Simulation summary

Within r²SCAN+rVV10, RbHgNpTe3 (Cmcm) is found to have an other spins edge below the valence band top of 0.87 eV and an other spins edge above the conduction band bottom of 0.06 eV.
Hf6AlSn (P4/mmm) was studied in r2SCAN, where its elastic constant (C11) equals 145 GPa, its elastic constant (C12) equals 95.4 GPa, its elastic constant (C13) equals 101 GPa, its elastic constant (C33) equals 150 GPa, its elastic constant (C44) equals 87.9 GPa and its elastic constant (C66) equals 95.2 GPa.